Computed values

When a neutral vacancy on the Mg sublattice in MgZr3O [Pm-3m] (vs. pure elements, 35 atoms/cell) is calculated with r2SCAN, the formation energy is 2.58 eV.
We ran r2SCAN+D4 on a neutral Ba antisite on the La site (site 1 of 2) in BaLa5S8 [I-4] (vs. pure elements, 28 atoms/cell) and found that its formation energy is -0.05 eV.
We ran SCAN+rVV10 on a neutral vacancy on the Li sublattice in Na2Li2ZrO4 [C2/m] (vs. pure elements, 27 atoms/cell) (remark: doubtful: it includes the strain energy of another functional's geometry) and found that its formation energy is 4.75 eV.
When a neutral Ba vacancy in Ba2YbTaO6 [I4/mmm] (30-atom cell, from the pure elements) is calculated with r2SCAN (remark: doubtful: the cells may be in different spin or electronic states, so their differences needn't come from the stated change), the formation energy is 7.37 eV.
When a neutral vacancy on the Se sublattice (site 1 of 4) in SnPt3Se8 [P-3m1] (vs. pure elements, 36 atoms/cell) is calculated with optB88-vdW (remark: doubtful: it includes the strain energy of another functional's geometry), the formation energy is 1.76 eV.
When a neutral S antisite on the Te site (site 3 of 5) in MgCd5STe5 [P3m1] (vs. pure elements, 36 atoms/cell) is calculated with r2SCAN+D3(BJ)-ATM, the formation energy is -0.53 eV.
When a neutral vacancy on the Pt sublattice (next to 3 Ge, 4 Pt and 2 Si) in ordered Pt3Ge1.5Si0.5 [C2/m] (vs. pure elements, 30 atoms/cell) is calculated with HSE06 (remark: doubtful: it includes the strain energy of another functional's geometry), the formation energy is 1.32 eV.
We ran PBEsol on a neutral vacancy on the Rh sublattice in Sr2Rh3Zn [R-3m] (vs. pure elements, 24 atoms/cell) and found that its formation energy is 1.11 eV.